First-principles data

Q: What does DFT (r2SCAN) give for SrLa2Ni4Ga2 (C2/m)?
A: The reflectance (450 nm) is 52 %, the reflectance (550 nm) is 53 %, the reflectance (633 nm) is 54 % and the reflectance (650 nm) is 54 %.

Q: What does DFT (r2SCAN) give for YCuPb (P63mc)?
A: The reflectance (450 nm) is 50 %, the reflectance (550 nm) is 57 %, the reflectance (633 nm) is 60 % and the reflectance (650 nm) is 59 %.

Q: What does DFT (r2SCAN) give for Tl₆PoO₁₂ (R-3, rhombohedral)?
A: The reflectance (450 nm) is 20 %, the reflectance (550 nm) is 22 %, the reflectance (633 nm) is 21 % and the reflectance (650 nm) is 21 %.

Task: estimate the DFT (r2SCAN) result for Sn₄Zr₈CN₃ (P-3m1, trigonal).
Answer: reflectance (450 nm) 55 %, reflectance (550 nm) 52 %, reflectance (633 nm) 49 % and reflectance (650 nm) 49 %